Simulation summary

[MACE-MPA-0 (machine-learned potential)] rhombohedral ordered InP0.5As0.5 (11-20) surface (R3m, #160), 4.2 Å thick layer: surface energy = 0.4 J/m2
[MACE-MPA-0+D3(BJ) (machine-learned potential)] orthorhombic hafnium(IV) silicate (HfSiO4) (Pmn2_1, #31): bulk modulus = 237 GPa
[GGA-PBEsol] rhombohedral Sn2CGe (11-20) surface (R3m, #160), 4.0 Å thick layer (remark: doubtful: it includes the strain energy of another functional's geometry): surface energy = 0.6 J/m2
[DFT-LDA] CoPdNi, thin (11-20)-oriented layer, approximately 8 Å thick, with Pt on the outermost Pd sites: net magnetic moment = 1.0 μB/atom
[WC] fluorite ceric oxide, Zr atom occupying a Ce lattice site, 1 in every 8 substituted: computed widest gap near the Fermi level = 1.814 eV, computed gap between filled and empty levels = 1.814 eV; vs experiment: undoped CeO2 (Fm-3m): band gap 3.2 eV (bulk)
[GGA-PBEsol] Sn2GeSiO8 (Imm2), Al substituting for Sn (site 1 of 2), 1 in 8: lattice constant a = 6.397 Å, lattice constant b = 6.438 Å, lattice constant c = 5.961 Å, mean distance from the doped site to its 6 nearest neighbours = 1.921 Å, change in volume per atom = -1.739 %
[GGA-PBE] tetragonal Pd5CdSe (P4/mmm, #123), neutral missing Pd atom (12-fold site), relative to the pure elements, supercell of 28 atoms: formation energy = 1.3 eV
[GGA-PBE] trigonal SrGeTeS6 (11-20) surface (P312, #149), 12.7 Å thick layer (remark: doubtful: the cells may differ in a second way, such as a distortion that only some of them made, so their differences needn't come from the stated change): mean distance to the nearest neighbour = 2.273 Å, distance between the film's outermost nuclei = 13.23 Å, shortest distance between two atoms = 2.024 Å
[GGA-PBE] Nb2AlC MAX phase (P63/mmc), neutral Al vacancy, under -0.75% of biaxial strain in the (0001) plane (on the ordered crystal's own axes), 32-atom cell: mean outward shift of the defect site's first shell of neighbours = -0.013 Å, largest shift of a host atom = 0.074 Å
[EAM (force field)] A15 Mo3Pt: shear modulus (Hill average) = 106.0 GPa, Young's modulus (Hill average) = 279.9 GPa, elastic constant C11 = 441.7 GPa, elastic constant C12 = 169.4 GPa, elastic constant C44 = 89.58 GPa, Poisson's ratio (Hill average) = 0.321
[WC] hexagonal trilithium phosphide (P6_3/mmc, #194), Zn atom occupying a Li lattice site (9-fold site), doped at 1 in 54, biaxially strained by +2% in the (0001) plane (remark: doubtful: it includes the strain energy of another functional's geometry): substitution energy = 1.0 eV
[optB88-vdW] orthorhombic tritantalum pentanitride (001) surface, 5.1 Å thick layer: computed smallest direct gap = 0.793 eV